First-principles data

Calculations on the Lu–Lu complex (Lu(Hf)–Lu(Hf)) in monoclinic HfO2 (spin-polarized, total moment 1 μB at charge state -1 and 0 μB at charge state -2, not the lowest-energy structure but a metastable one at charge state -2) with r2SCAN (remark: one charge is never the lowest (negative U); the pair isn't bound at some charges; from an extrapolated curve; such values missed their lab check) yield a relaxation energy (charge -1, from the geometry of charge -2) of 0.42 eV and a Huang Rhys factor (charge -1, from the geometry of charge -2) of 12.